Simulation summary

DFT-PBEsol run on (0001) face of beta-Si₃N₄ carrying 6.0 NH₂ sites and 6.0 NH sites per nm², band of the N-H stretch of NH bonded to two Si (one mode per cell) at the reacting site before the step N-HfCl(NH2)2* + NH3 → N-Hf(NH2)3* + HCl (earlier: HfCl4 binds at N-H and loses Cl as HCl, then NH3 replaces the grafted group's Cl with NH2, releasing HCl (twice)), supercell cross-section 1.5 nm² finished: mean length of the stretching bonds = 1.031 Å
r2SCAN+rVV10 run on bare (0001) face of hexagonal-phase La₂O₃, etch step CHF3(g) → CHF2 (on 1 La and 1 O) + F (on 3 La), with the surface's La-O formed (CHF3 breaking its C-F bond), supercell cross-section 1.20 nm² finished: F-C distance at the transition state (a bond that the reaction breaks) = 1.87 Å, lower bound on the transition state's imaginary frequency = 484 cm-1
PBEsol on rescaled r2SCAN geometries run on added oxygen atom in amorphous Ru₈₀P₂₀, in one cell, at the highest saddle of the easiest endless path, with nearby atoms Ru 1.98, Ru 1.98, Ru 1.98, Ru 2.02, Ru 2.41 Å away, without zero-point energy (remark: not checked against measurements; for H in metallic glasses such barriers are mostly above the measured ones; a learned potential made the glass) finished: activation energy of permeation (per atom, from triplet O2 gas) = 0.63 eV, activation energy of diffusion = 1.51 eV
RPBE ΔSCF on r2SCAN+rVV10 geometries run on pristine (010) facet of Pnma NiSi (smallest lattice constant b), surface Ni atom (bonded to 4 Si, and to O of the adsorbate; 0.2 Å above the adsorbate-free surface's top heavy atom) beside intact adsorbed Ti(OiPr)4, coverage = 0.44/nm2 (remark: its lab check passed, but had no case like this; the thin slab distorts; the surface is metastable, as it has a lower form; partly dissociated, with a bond stretched by over 18%) finished: core-level Ni 2p3/2 binding-energy shift (relative to the substrate's own line) = -0.72 eV
B3LYP-D4/C-PCM run on aqueous Al–P oxidation reaction between H₂O₂ and the Al(OH)₂(H₂O)–PH₂ molecular cluster model of AlP, 3 extra explicit H2O, [etchant] = 1 M, multistep oxidation pathway (remark: this method missed its lab check; B3LYP-D4 and ωB97M-V disagree, so the saddle may be misplaced; the metal has fewer neighbors than in many solids, so may react far more easily than its film; the metal may hold too few waters; ωB97M-V's barriers on metals are below measured ones) finished: Gibbs energy rise at 25 °C (between the two points that set ωB97M-V's barrier) = 47.0 kJ/mol
r2SCAN ΔSCF run on amorphous In2O3, O atom (neighbours In at 2.13 Å (which has 5 O), In at 2.16 Å (5 O), In at 2.18 Å (6 O), In at 2.28 Å (5 O); 2.53 Å from the defect) at an O vacancy holding one H (charge +1; as H on metal; the missing O was bonded to 4 In; nearest metals In at 2.0 Å, In at 2.1 Å, In at 2.2 Å, In at 2.9 Å and In at 3.5 Å) (remark: not checked against measurements; a learned potential made the glass; without the cell's charged background, about 0.2 eV higher per unit of positive charge) finished: core-level O 1s binding-energy shift (relative to its element's mean in the defect-free film) = 0.31 eV
rev-vdW-DF2 run on bare Ni(111), ordered monolayer of the thiol C6H6S (R-SH → RS* + ½ H2, R = phenyl), 3.21 molecules per nm², 1 per cell (remark: not checked against measurements; uncertain by about 0.2 μB; a ring has leant over, and binds through its carbons) finished: change in the ferromagnetic slab's spin moment on coating = -1.2 μB per molecule
r2SCAN molecular dynamics run on fluorinated monoclinic HfO2(-111), with 18.3 F per nm², after adding 6.1 HF per nm², one impact of a neutral 25 eV Ar atom, normal incidence, impact parameters 1.12 Å to H (2.2 Å deep) and 0.58 Å to O (2.9 Å deep), slab at 0 K, depth measured from the topmost host atom, positive inward (remark: one trajectory, not a mean) finished: distance from the projectile to its nearest atom (at 1.2 fs) = 3.26 Å, distance from the projectile to its nearest atom (at 7.1 fs) = 2.92 Å, distance from the projectile to its nearest atom (at 13 fs) = 2.71 Å, distance from the projectile to its nearest atom (at 18.9 fs) = 2.65 Å, distance from the projectile to its nearest atom (at 24.9 fs) = 2.76 Å, distance from the projectile to its nearest atom (at 30.8 fs) = 2.61 Å
r2SCAN with half a core hole run on a-InGaZnO (In:Ga:Zn = 4:2:3), O atom (neighbours Ga at 1.88 Å (which has 5 O), In at 2.08 Å (6 O), In at 2.22 Å (6 O)), no defects, quench #5, broadening = 1 eV, energy calibrated to expt. ZnO peak (remark: not checked against measurements; a learned potential made the glass) finished: peak cross-section of the O K-edge absorption (1st of 2 peaks) = 0.87 Mb, peak cross-section of the O K-edge absorption (2nd of 2 peaks) = 1.39 Mb
PBEsol (partly with r2SCAN force constants) + T-matrix and Boltzmann transport run on 3C-carborundum in #216, W incorporated on the Si sublattice (W_Si), charge state 0, 2 unpaired spins, defect concentration 1e20 cm⁻³, at 300 K in the relaxation time approximation (remark: the same calculation in r2SCAN missed its lab check; leaves out scattering by the defect's spin or reorientation; from a small supercell, whose images affect the defect strongly; the force constants are rough; sensitive to a small gap between the defect's levels) finished: phonon frequency (below which 50% of the heat is carried) = 5.9 THz, phonon mean free path (below which 50% of the heat is carried) = 120 nm
DFT-r2SCAN run on added oxygen atom in amorphous Mo₃₆Si₁₈N₄₆, mean across simulation boxes, uncorrected for zero-point motion (remark: not checked against measurements; the glass itself settled at a saddle, which makes this unsure; a most stable site has a host atom moved to another place, and a lower one may have been missed; for H in metallic glasses such barriers are mostly above the measured ones; a learned potential made the glass) finished: activation energy of diffusion = 3.09 eV
rev-vdW-DF2//r2SCAN+rVV10 run on H-terminated Si(100)-(2×1) with one H per dimer atom, reaction Si-H* + SbCl3 → Si-SbCl2* + HCl (ligand exchange on a hydrogen-ended surface), periodic surface cell, 1.18 nm² (remark: not checked against measurements; a lower path may exist) finished: activation barrier (from the adsorbed state) = 1.71 eV, transition-state energy (relative to the separated reactants) = 1.32 eV, reverse barrier (from the adsorbed products) = 1.33 eV, overall barrier (largest rise from any state to a later one, desorption included) = 1.71 eV